Computed values

According to r²SCAN + one-dimensional multiphonon theory with HSE06 coupling, a ruthenium-for-cadmium substitution in CdTe (net magnetization 1 μB (q = +1), 2 μB (q = 0), metastable geometry for q = 0) (remark: the carrier changes its orbital on the way; from an extrapolated curve; other routes probably dominate; such values missed their lab check badly, and real capture can be far faster) has an electron capture cross-section σn at 300 K via direct multiphonon emission, defect charge q = +1 before capture of 1.1e-18 cm².
At the r²SCAN molecular dynamics level, the recoil ejection of Al(NH2) from the surface of AlN(0001):NH2(0.75 ML)+NH3(0.25 ML) on top Al atoms (1.00 nm² cell, 0 K, one simulation of a 13.92 eV kick along the outward normal to the whole Al(NH2) unit, which is anchored by 3 Al-N bonds and whose Al sits 2.42 Å below the top atom) (remark: may be off, as the trajectory didn't conserve energy well) shows a net potential-energy increase ΔEp after 6.83 fs of 1.53 eV, a net potential-energy increase ΔEp after 13.69 fs of 4.23 eV, a net potential-energy increase ΔEp after 22.43 fs of 7.48 eV, a net potential-energy increase ΔEp after 34.38 fs of 10.45 eV, a net potential-energy increase ΔEp after 50.88 fs of 10.88 eV and a net potential-energy increase ΔEp after 73.38 fs of 10.67 eV.
At the DFT (r2SCAN) level, a Ga atom (bonded to 4 O; 3.44 Å from the defect) at interstitial H (charge -1; as H on metal; nearest metals In at 1.8 Å, In at 2.1 Å, Zn at 2.2 Å, Zn at 2.4 Å and Zn at 3.2 Å) in amorphous phase of In-Ga-Zn-O with 1:1:4 cation stoichiometry (remark: such values missed their lab check; a learned potential made the glass; usually not the lowest form at this charge) shows a C_Q(⁷¹Ga) of -13.8 MHz and an electric field gradient asymmetry parameter of 0.62.
At the HSE06 on r²SCAN geometries level, AlSb:Si (F-43m, [Si] = 1.1×10²¹ cm⁻³, 6.25% of the Sb sublattice) (neutral dopant repeated periodically, cell clamped at the dopant-free r2SCAN+rVV10 lattice, SO coupling ignored) (remark: this method missed its lab check) shows an optical m* for p-type carriers of 0.436 m₀ and a bare free-carrier plasmon energy of 1.84 eV.
At the r²SCAN+rVV10 level, ZrCp(NMe2)3 adsorbed on bare Ru(0001) (coverage 0.99 per nm², intact) (remark: partly dissociated, with a bond stretched by over 18%) shows a net charge of the adsorbed species by Bader partitioning of -0.33 e.
According to binary-encounter-Bethe (BEB) theory on G0W0 levels//ωB97X-D3(BJ), gaseous ScF2 (name: scandium difluoride) (remark: not checked against measurements) has a total electron-impact ionization cross section Q_ion(50 eV) of 5.56 Å², a total electron-impact ionization cross section Q_ion(70 eV) of 6.17 Å², a total electron-impact ionization cross section Q_ion(100 eV) of 6.35 Å², a total electron-impact ionization cross section Q_ion(200 eV) of 5.56 Å², a total electron-impact ionization cross section Q_ion(500 eV) of 3.56 Å² and a total electron-impact ionization cross section Q_ion(1000 eV) of 2.24 Å².
At the r²SCAN+rVV10 level, a single W adatom on Cu(111) with Ni in a quarter of its top layer (remark: the added element's arrangement is assumed) shows an exchange-reaction energy with a surface atom of -2.020 eV.
At the DFT (r2SCAN) level, an O atom (bonded to 2 In and 2 Zn; 2.04 Å from the defect) at an O vacancy (charge +2; the missing O was bonded to 2 In and 1 Ga; nearest metals In at 1.4 Å, In at 2.5 Å, Zn at 2.9 Å, Ga at 3.0 Å and Zn at 3.3 Å) in amorphous phase of In-Ga-Zn-O with 5:1:3 cation stoichiometry (remark: such values missed their lab check; a learned potential made the glass; includes a lasting rearrangement of the glass) shows a C_Q(¹⁷O) of -1.79 MHz and an electric field gradient asymmetry parameter of 0.44.
According to r²SCAN+rVV10, trisilylamine adsorbed on β-Si3N4(0001) with 6.0 OH and 6.0 NH per nm² (molecular adsorption, coverage 0.67 nm⁻²) (remark: not checked against measurements; the surface is metastable, as it has a lower form) has an E_ads (negative for stable adsorption) of -0.56 eV.
According to LAK on r²SCAN geometries, an O atom (bonded to 1 In and 2 Ga; 3.15 Å from the defect) at an O vacancy holding one H (charge +1; as H on metal; the missing O was bonded to 1 In, 1 Ga and 1 Zn; nearest metals Zn at 2.0 Å, Ga at 2.0 Å, In at 2.9 Å, Ga at 3.1 Å and Ga at 3.2 Å) in amorphous phase of In-Ga-Zn-O with 1:2:1 cation stoichiometry (remark: such values missed their lab check; a learned potential made the glass) has a C_Q(¹⁷O) of 6.12 MHz.
According to hybrid DFT (HSE06), a chromium-for-aluminum substitution in AlAs (lowest-energy configuration for each charge state) (remark: not checked against measurements) has a lowest eigenvalue of the elastic dipole tensor in charge state -1, with the Fermi level at the VBM (positive for lattice expansion) of -0.5 eV, an elastic dipole tensor, middle principal component, q = -1, EF at VBM, positive if the defect expands the lattice of 3.7 eV and a largest principal value of the elastic dipole tensor in charge state -1 with the Fermi level at the VBM (positive for lattice expansion) of 3.7 eV.
According to r²SCAN+rVV10, the band of the bend of OH bonded to two Hf (the 2nd highest in wavenumber of 4 such; 2 modes per cell) at the reacting site before the step O-H* + (O)2HfCl2* → (O)3HfCl* + HCl (earlier: HfCl4 binds at O-H and loses Cl as HCl, then the grafted group loses Cl as HCl to another O-H; one surface proton had also moved) on hydroxylated (001) face of monoclinic-phase HfO2 with bridge-bonded OH at an areal density of 7.6 nm⁻² (cell area 1.1 nm²) (remark: such values missed their lab check in r2SCAN+rVV10) has an ω_harm (intensity-weighted mean) of 789 cm⁻¹ and a harmonic frequency ω of the deuterated analog (D for H) of 589 cm⁻¹.
At the level of a collision-limit estimate on CCSD(T)//PBE0-D3(BJ), the gas-phase reaction [LaMe3]2 → 2 LaMe3 (remark: not checked against measurements) shows an upper-limit estimate of log10(k∞ / s⁻¹) at T = 200 °C of -5.6, an upper-limit estimate of log10(k∞ / s⁻¹) at T = 300 °C of -1.3 and an upper-limit estimate of log10(k∞ / s⁻¹) at T = 400 °C of 1.8.
According to hybrid DFT (HSE06), oxygen vacancy near the HfSiO4/Si(001) interface (interface 2 (bottom Si(001) face against a-HfSiO4), d = 2.9 Å into the HfSiO4, site bonded to 3 Hf atoms) (remark: one site in one model; a metastable level; includes a wider rearrangement of the stack; the carrier is trapped on other atoms nearby; not converged with the cell's size; a lower structure may be missing; this method missed its lab check) has an Et − Ev (+2/+1), Si of 1.10 eV, a thermodynamic transition level (+2/+1), energy below the conduction band minimum of Si of 0.03 eV, a thermodynamic transition level ε(+2/+1) relative to the valence band maximum of amorphous HfSiO4 of 4.36 eV and a trap depth below the conduction band of amorphous HfSiO4, +2/+1 transition of 1.54 eV.
According to rev-vdW-DF2, a parallel bilayer of CdI2-type ZnBr2 on SnS2, strained to a common lattice, AbC BcA stacked (stacking order: bottom → top, anions: uppercase, in-plane lattices: strained to match) (remark: not checked against measurements) has a theoretical energy band gap of 1.5 eV.
According to RPBE on rescaled r²SCAN geometries, interstitial C paired with interstitial O in cubic AlRu (Pm-3m, cubic) (CsCl prototype, 108 atoms in the defect-free supercell) (remark: not checked against measurements) has an Eb of the most stable configuration found (Eb > 0 for attraction) of 0.004 eV.